LAK on r2SCAN geometries run on non-crystalline In-Ga oxide of metal composition In:Ga = 2:1, Ga atom (bonded to 6 O; 3.60 Å from the defect) at an O vacancy (charge 0; the missing O was bonded to 2 In and 1 Ga; nearest metals Ga at 1.5 Å, In at 1.9 Å, In at 2.4 Å, In at 3.2 Å and Ga at 3.3 Å) (remark: such values missed their lab check; a learned potential made the glass) finished: quadrupole coupling C_Q of ⁷¹Ga = 19.8 MHz